With ωB97M-V//ωB97X-D3(BJ), we obtain for the gas-phase dissociation C3H8 → iPr + H (parent molecule: propane) (remark: not checked against measurements) a ΔE_diss(0 K) of 4.13 eV.
Calculations on the gas-phase dissociation SbPhCl2 → SbPhCl + Cl with B2GP-PLYP-D3(BJ)//ωB97X-D3(BJ) (remark: not checked against measurements) yield a ΔE_diss(0 K) of 3.38 eV.
Calculations on the gas-phase dissociation AlMe(OSiMe3) → Al(OSiMe3) + CH3 with ωB97M-V//ωB97X-D3(BJ) (remark: not checked against measurements) yield a ΔE_diss(0 K) of 1.25 eV.
Calculations on the gas-phase dissociation GeEtCl → GeCl + C2H5 with CCSD(T)//ωB97X-D3(BJ) (remark: not checked against measurements) yield a ΔE_diss(0 K) of 2.57 eV.
With r²SCAN-D4//ωB97X-D3(BJ), we obtain for the gas-phase dissociation HNSi → SiN + H (parent molecule: iminosilylene) (remark: not checked against measurements) a ΔE_diss(0 K) of 5.21 eV.
Calculations on the gas-phase dissociation RuEt(CO) → RuEt + CO with r²SCAN-D4//ωB97X-D3(BJ) (remark: not checked against measurements; a species has a lower, rearranged form) yield a ΔE_diss(0 K) of 2.70 eV.
Calculations on the gas-phase dissociation MoCpH → MoH + Cp with CCSD(T)//ωB97X-D3(BJ) (remark: not checked against measurements; some of this molecule's thresholds have a large triples correction; a ground state's spin is unsure) yield a ΔE_diss(0 K) of 3.24 eV.
With PBE0-D3(BJ)//ωB97X-D3(BJ), we obtain for the gas-phase dissociation Co(NMe2)2 → Co(NMe2) + NMe2 (remark: not checked against measurements; a ground state's spin is unsure; an electronic state is unsure) a ΔE_diss(0 K) of 2.95 eV.
With B2GP-PLYP-D3(BJ)//ωB97X-D3(BJ), we obtain for the removal of one fluorine atom from an isolated CF3SH molecule to leave CF2SH (parent molecule: trifluoromethanethiol) (remark: not checked against measurements) a ΔE_diss(0 K) of 5.06 eV.
Calculations on the gas-phase dissociation Zr(OMe)4(CO) → Zr(OMe)3(CO) + OCH3 with ωB97M-V//ωB97X-D3(BJ) (remark: not checked against measurements) yield a ΔE_diss(0 K) of 4.43 eV.
With ωB97M-V//ωB97X-D3(BJ), we obtain for the gas-phase dissociation WO(OMe)2 → W(OMe)2 + O (remark: not checked against measurements; a ground state's spin is unsure) a ΔE_diss(0 K) of 7.22 eV.
Calculations on the removal of one hydrogen atom from an isolated AlH2 molecule to leave AlH with PBE0-D3(BJ)//ωB97X-D3(BJ) (remark: not checked against measurements) yield a ΔE_diss(0 K) of 2.10 eV.
Calculations on the removal of one fluorine atom from an isolated GeF(NH2)3 molecule to leave Ge(NH2)3 with r²SCAN-D4//ωB97X-D3(BJ) (remark: not checked against measurements) yield a ΔE_diss(0 K) of 5.46 eV.
With B2GP-PLYP-D3(BJ)//ωB97X-D3(BJ), we obtain for the removal of one hydrogen atom from an isolated LaH2(OH) molecule to leave LaH(OH) (remark: not checked against measurements) a ΔE_diss(0 K) of 2.74 eV.
Calculations on the gas-phase dissociation RuCpEt(CO)2 → RuCp(CO)2 + C2H5 with ωB97M-V//ωB97X-D3(BJ) (remark: not checked against measurements) yield a ΔE_diss(0 K) of 2.21 eV.
Calculations on the gas-phase dissociation Mg(NH2)(NEtMe) → Mg(NH2) + NEtMe with r²SCAN-D4//ωB97X-D3(BJ) (remark: not checked against measurements) yield a ΔE_diss(0 K) of 2.68 eV.
Calculations on the gas-phase dissociation SeOF3 → SeF3 + O with PBE0-D3(BJ)//ωB97X-D3(BJ) (remark: not checked against measurements) yield a ΔE_diss(0 K) of 2.66 eV.
With r²SCAN-D4//ωB97X-D3(BJ), we obtain for the Ru(CO) + C2H4 dissociation channel of the isolated Ru(C2H4)(CO) molecule (remark: not checked against measurements; a ground state's spin is unsure) a ΔE_diss(0 K) of 1.61 eV.
Calculations on the gas-phase dissociation Sb2 → Sb + Sb (parent molecule: diantimony) with PBE0-D3(BJ)//ωB97X-D3(BJ) (remark: not checked against measurements) yield a ΔE_diss(0 K) of 2.75 eV.
Calculations on the removal of one chlorine atom from an isolated TiCl(OH) molecule to leave Ti(OH) with CCSD(T)//ωB97X-D3(BJ) (remark: not checked against measurements; a ground state's spin is unsure) yield a ΔE_diss(0 K) of 5.35 eV.
With ωB97M-V//ωB97X-D3(BJ), we obtain for the gas-phase dissociation InH2Me → InH2 + CH3 (remark: not checked against measurements) a ΔE_diss(0 K) of 2.75 eV.
Calculations on the reaction Mn(CO)(g) → Mn(g) + CO(g) with CCSD(T)//ωB97X-D3(BJ) (remark: not checked against measurements) yield a ΔE_diss(0 K) of 0.01 eV.
With CCSD(T)//ωB97X-D3(BJ), we obtain for the removal of one hydrogen atom from an isolated SiH2(AsH3) molecule to leave SiH(AsH3) (remark: not checked against measurements) a ΔE_diss(0 K) of 3.21 eV.
Calculations on the gas-phase dissociation InMeI2 → InMeI + I with B2GP-PLYP-D3(BJ)//ωB97X-D3(BJ) (remark: not checked against measurements) yield a ΔE_diss(0 K) of 2.86 eV.